Simulation summary

Compound	Symmetry	Case	Theory	Remark	Result
La₃LuBiSb₃	Amm2, no. 38	+0.75% isotropic strain within the (001) plane	r2SCAN meta-GGA	-	longest distance from Bi to its first shell of neighbours 3.335 Å; strain normal to the (001) plane -0.530 %
Zr₃Bi₂Sb	Cmcm, no. 63	uniaxially strained by -1.5% along [010]	r2SCAN meta-GGA	-	longest distance from Bi to its first shell of neighbours 3.324 Å; mean transverse strain 0.346 %
Cs₂AuBi	Cmcm, no. 63	-1.5% isotropic strain within the (001) plane	HSE06 hybrid DFT	-	longest distance from Bi to its first shell of neighbours 2.745 Å; strain normal to the (001) plane 1.646 %
bismuth orthoniobate	Cmc2₁, no. 36	uniaxially strained by +2% along [100]	HSE06 hybrid DFT	-	longest distance from Bi to its first shell of neighbours 2.765 Å; mean transverse strain -0.844 %
In4Bi	P-3m1	+3.6% shear strain between [0001] and [11-20]	r2SCAN meta-GGA	doubtful: two programs disagree under PBEsol	longest distance from Bi to its first shell of neighbours 3.478 Å
BiSbO₂Se	Cmmm, no. 65	-0.75% isotropic strain within the (001) plane	r2SCAN meta-GGA	-	longest distance from Bi to its first shell of neighbours 2.360 Å; strain normal to the (001) plane 0.389 %
Bi2S3	Pccn	+2.4% biaxial strain in the (001) plane	r2SCAN meta-GGA	-	longest distance from Bi to its first shell of neighbours 3.716 Å; strain normal to the (001) plane -0.131 %
ordered Ba₀.₅Sr₀.₅Bi₂O₆	C2/m, no. 12	+0.8% isotropic strain within the (001) plane	r2SCAN meta-GGA	-	longest distance from Bi to its first shell of neighbours 2.144 Å; strain normal to the (001) plane -0.887 %
Sr₂Ga₂Bi	Cmmm, no. 65	+1% isotropic strain within the (001) plane	r2SCAN meta-GGA	-	longest distance from Bi to its first shell of neighbours 3.164 Å; strain normal to the (001) plane -0.785 %
BiAs2InSe2Te4	Pm	+3% biaxial strain in the (001) plane	r2SCAN+rVV10	-	longest distance from Bi to its first shell of neighbours 3.285 Å; strain normal to the (001) plane -3.449 %
monoclinic barium bismuth oxide	C2/m, no. 12	at 12 GPa	HSE06 hybrid DFT	-	longest distance from Bi to its first shell of neighbours 2.242 Å; change in volume -7.966 %
Sc₅BiSe₄	Immm, no. 71	+0.5% isotropic strain within the (001) plane	r2SCAN meta-GGA	-	longest distance from Bi to its first shell of neighbours 2.941 Å; strain normal to the (001) plane -0.399 %
BiSe2	P-1	at 1 GPa	rVV10	-	longest distance from Bi to its first shell of neighbours 3.452 Å; change in volume -4.290 %
Ba2Bi2O5	Ima2	-4.5% biaxial strain in the (001) plane, other dimensions held	HSE06 hybrid DFT	doubtful: two programs disagree under PBEsol	longest distance from Bi to its first shell of neighbours 2.545 Å
ScBiO₃	Cc, no. 9	uniaxially strained by +1.5% along [001]	DFT (PBEsol)	-	longest distance from Bi to its first shell of neighbours 2.470 Å; mean transverse strain -0.420 %
Au₆Sn₂Bi₃Sb	Amm2, no. 38	uniaxially strained by +0.8% along [001]	r2SCAN meta-GGA	-	longest distance from Bi to its first shell of neighbours 3.223 Å; mean transverse strain -0.143 %
AgZnBi	C2/m, no. 12	-1.2% isotropic strain within the (010) plane	r2SCAN meta-GGA	-	longest distance from Bi to its first shell of neighbours 3.751 Å; strain normal to the (010) plane 1.002 %
caesium bismuth telluride	C2/m, no. 12	+2% isotropic strain within the (100) plane	HSE06 hybrid DFT	-	longest distance from Bi to its first shell of neighbours 3.571 Å; strain normal to the (100) plane -0.819 %
La₆As₂SbBi₃	C2/m, no. 12	-2% isotropic strain within the (010) plane	r2SCAN meta-GGA	-	longest distance from Bi to its first shell of neighbours 3.317 Å; strain normal to the (010) plane 1.487 %
ordered Bi₂Te₂Se₀.₅S₀.₅	P2/m, no. 10	uniaxially strained by -0.75% along [010]	HSE06+D3	-	longest distance from Bi to its first shell of neighbours 3.066 Å; mean transverse strain 0.269 %
α-bismuth trioxide	-	+4.5% isotropic strain within the (001) plane	r2SCAN meta-GGA	-	longest distance from Bi to its first shell of neighbours 2.887 Å; strain normal to the (001) plane -1.981 %
CaLa₂CoBi	Imma, no. 74	+0.5% isotropic strain within the (001) plane	r2SCAN meta-GGA	-	longest distance from Bi to its first shell of neighbours 3.794 Å; strain normal to the (001) plane -0.307 %
Cu3In2Bi	Amm2	at 2.5 GPa	r2SCAN meta-GGA	-	longest distance from Bi to its first shell of neighbours 3.032 Å; change in volume -3.873 %
RuBi₂O₆	C2/m, no. 12	-0.8% isotropic strain within the (100) plane	r2SCAN meta-GGA	-	longest distance from Bi to its first shell of neighbours 2.649 Å; strain normal to the (100) plane 1.025 %
ordered In₁.₇₅Ga₀.₂₅AsBi	Pm, no. 6	uniaxially strained by +1% along [010]	r2SCAN meta-GGA	-	longest distance from Bi to its first shell of neighbours 2.932 Å; mean transverse strain -0.282 %
elemental bismuth-IV	Cmce, no. 64	uniaxially strained by +4.5% along [001]	DFT (PBEsol)	-	longest distance from Bi to its first shell of neighbours 3.636 Å; mean transverse strain -1.592 %
Ti2BiSb3	Fmm2	+1% biaxial strain in the (001) plane	r2SCAN meta-GGA	-	longest distance from Bi to its first shell of neighbours 2.997 Å; strain normal to the (001) plane -0.615 %
bismuth tetroxide	C2/c, no. 15	+1% isotropic strain within the (001) plane	r2SCAN meta-GGA	-	longest distance from Bi to its first shell of neighbours 2.314 Å; strain normal to the (001) plane -1.042 %